Calculated properties

r²SCAN run on film of titanium aluminide on gallium phosphide (110) finished: specific interfacial energy = -0.28 J/m^2
r²SCAN run on RuSb on H-terminated diamond(111) finished: specific interfacial energy = -0.43 J/m^2
r²SCAN run on film of ErAu on gallium nitride (0001) finished: specific interfacial energy = 0.65 J/m^2
r²SCAN run on film of copper on In2AsP (110) finished: specific interfacial energy = 0.97 J/m^2
r²SCAN run on film of tantalum monoboride on silicon (001) finished: specific interfacial energy = 2.05 J/m^2
r²SCAN run on film of niobium-tin on SiGe (001) finished: specific interfacial energy = 0.74 J/m^2
r²SCAN run on film of niobium dihydride on germanium (001) finished: specific interfacial energy = 1.17 J/m^2
r²SCAN run on ScH2 on ZnSe(001) finished: specific interfacial energy = -0.52 J/m^2